Simulation summary

barium samarium niobium oxide (Ba₂SmNbO₆) (Fm3̄m) was studied in r2SCAN (remark: 4f levels left out), where its computed band-gap energy equals 3.51 eV.
Cs2SnSe2S (C2/m) was studied in r2SCAN+rVV10, where its computed band-gap energy equals 2.39 eV.
A random substitutional alloy of In₀.₉₃₈Mo₀.₀₆₂P (F4̄3m) was studied in HSE06, where its computed band-gap energy equals 0.68 eV.
Within r2SCAN+rVV10, copper nickel telluride (CuNiTe) (C2/m) is found to have a computed band-gap energy of 0.00 eV.